Calculated properties

MACE-MPA-0 (machine-learned potential) gives monoclinic Sc2Au6In (space group C2/m, #12) an incompressibility of 106 GPa. r²SCAN gives monoclinic Pd3Te4 (space group C2/m, #12) an incompressibility of 79 GPa. PET-OMAD-S (machine-learned potential) gives hexagonal Hf3Ti3CuTe2 (space group P-62m, #189) an incompressibility of 120 GPa. MACE-MPA-0 (machine-learned potential) gives Mg2Zr2Zn (space group I4/mmm) an incompressibility of 60 GPa. GGA-PBEsol predicts that AlB2-type YB2 has an incompressibility of 173 GPa. HSE predicts that tetragonal Sr2CdGe2OS6 (space group P-421m, #113) has an incompressibility of 43 GPa. PET-OMat-S (machine-learned potential) predicts that tetragonal CaInN (space group P4/nmm, #129) has an incompressibility of 69 GPa. MACE-MPA-0 (machine-learned potential) predicts that orthorhombic La2Mn4RhB4 (space group Fmmm, #69) has an incompressibility of 124 GPa. GGA-PBEsol predicts that tetragonal CaAl2Se4 (space group I422, #97) has an incompressibility of 38 GPa. SevenNet-0 (machine-learned potential) gives trigonal CsNaPbF6 (space group P312, #149) an incompressibility of 16 GPa. r²SCAN gives orthorhombic LaCoPb2Si (space group Fmm2, #42) an incompressibility of 76 GPa. PET-OMAD-S (machine-learned potential) predicts that rhombohedral In3Ga2AlN6 (space group R3, #146) has an incompressibility of 154 GPa. SevenNet-l3i5 (machine-learned potential) predicts that rhombohedral KRhSe2 (space group R3m, #160) has an incompressibility of 54 GPa. PET-OMAD-S (machine-learned potential) predicts that orthorhombic SiGe2 (space group C2221, #20) has an incompressibility of 60 GPa. PET-OMAD-S (machine-learned potential) predicts that Sc2HfGe2 (space group P4/mbm) has an incompressibility of 94 GPa. PET-OMAD-S (machine-learned potential) gives V4W3 (space group I4/mmm) an incompressibility of 219 GPa. SevenNet-l3i5 (machine-learned potential) predicts that rhombohedral Mg2Zn5O7 (space group R-3m, #166) has an incompressibility of 165 GPa. PET-OMAD-S (machine-learned potential) gives monoclinic In10N2AsP5Sb2 (space group Pm, #6) an incompressibility of 62 GPa. SevenNet-l3i5 (machine-learned potential) gives tetragonal Cs4CaF5 (space group I4/m, #87) an incompressibility of 15 GPa. r²SCAN gives orthorhombic Nb3V2W3 (space group Cmmm, #65) an incompressibility of 226 GPa. PET-OMat-S (machine-learned potential) predicts that Zr4Cu4SiGe3As4 (space group I-42m) has an incompressibility of 118 GPa. BEEF-vdW gives monoclinic LuScCF2 (space group C2/m, #12) an incompressibility of 57 GPa. MACE-MPA-0 (machine-learned potential) predicts that trigonal Zr2TiPt9 (space group P-3m1, #164) has an incompressibility of 241 GPa. GGA-PBEsol gives hexagonal ZrRh6Ge4 (space group P-6m2, #187) an incompressibility of 217 GPa. PET-OMAD-S (machine-learned potential) gives cubic IrPTe (space group P213, #198) an incompressibility of 160 GPa. PET-MAD-S 1.6 (machine-learned potential) predicts that tetragonal Ca4PbTe5 (space group I4/mmm, #139) has an incompressibility of 41 GPa. GGA-PBEsol gives tetragonal SrMgPt2Zn (space group I-4m2, #119) an incompressibility of 88 GPa. PET-OMAD-S (machine-learned potential) gives tetragonal CaSc2In3 (space group P4/mmm, #123) an incompressibility of 55 GPa. GGA-PBEsol gives tetragonal CaMgGa2Al (space group I-4m2, #119) an incompressibility of 57 GPa. PET-OMAD-S (machine-learned potential) gives monoclinic In2SeS (space group P2/m, #10) an incompressibility of 30 GPa. PET-OMat-S (machine-learned potential) predicts that monoclinic Rh6CrReAs8 (space group Cm, #8) has an incompressibility of 143 GPa. GGA-PBEsol predicts that tetragonal MgAg2GeS4 (space group I-4, #82) has an incompressibility of 65 GPa.